Simulation summary

Within HSE06 on r²SCAN geometries, a Zn atom (bonded to 4 O; 3.46 Å from the defect) (the higher in coupling of 2 such) at an O vacancy holding one H (charge +1; as H on metal; the missing O was bonded to 2 In and 1 Zn; nearest metals Zn at 1.8 Å, In at 2.1 Å, Zn at 2.7 Å, In at 2.7 Å and Zn at 2.9 Å) in amorphous In-Zn oxide (In:Zn = 1:3) (remark: such values missed their lab check; a learned potential made the glass; includes a lasting rearrangement of the glass) is found to have a ⁶⁷Zn quadrupole coupling C_Q (eQV_zz/h) of 47.1 MHz.
A Zn atom (bonded to 3 O; to 4 O without the defect; 1.62 Å from the defect) at an O vacancy (charge 0; the missing O was bonded to 1 In, 1 Ga and 1 Zn; nearest metals Zn at 1.6 Å, Ga at 1.9 Å, In at 1.9 Å, Ga at 2.6 Å and Ga at 3.0 Å) in amorphous-phase InGaZnO4 was studied in DFT (r2SCAN) (remark: such values missed their lab check; a learned potential made the glass), where its ⁶⁷Zn quadrupole coupling C_Q (eQV_zz/h) equals 14.0 MHz and its asymmetry parameter of the nuclear quadrupole interaction equals 0.37.